DFT results

Q: What does DD-RSH-CAM give for Pt at the Si position (PtSi) in 4H-SiC (space group P63mc, #186) (Wyckoff 2b site, 4-fold coordinated by C, mean neighbour distance 1.89 Å)?
A: The closest platinum–carbon distance, charge state -1 is 2.07 Å, the displacement of Pt from the lattice site in charge state -1 is 0.02 Å, the closest platinum–carbon distance, charge state -2 is 2.08 Å and the displacement of Pt from the lattice site in charge state -2 is 0.03 Å.